Simulation summary

When a (10-12)-oriented surface of hexagonal CaCuSi in P63/mmc is calculated with r²SCAN, the γ_surf is 1.0 J/m^2.

We ran r2SCAN+rVV10 on the (001) surface of LiOH in P4/nmm and found that its γ_surf is 0.2 J/m^2.

We ran r2SCAN+rVV10 on a (11-20)-oriented surface of hexagonal Ba3PN in P63/mmc (remark: perhaps lowered by a distortion) and found that its γ_surf is 0.6 J/m^2.

When the (012) surface of YGeBr2Cl3 in P21/m is calculated with r2SCAN+D4, the γ_surf is 0.2 J/m^2.

When a (100)-oriented surface of NaCl-type YBi is calculated with r2SCAN+rVV10, the γ_surf is 0.7 J/m^2.

When the (121) surface of OsN2 in Pnnm is calculated with r²SCAN, the γ_surf is 1.8 J/m^2.

When a (210)-oriented surface of tetragonal Li2BaI4 in P4/nbm is calculated with r2SCAN+rVV10, the γ_surf is 0.3 J/m^2.

When the (11-20) surface of PON in P32 is calculated with r²SCAN (remark: may be polar), the γ_surf is 1.7 J/m^2.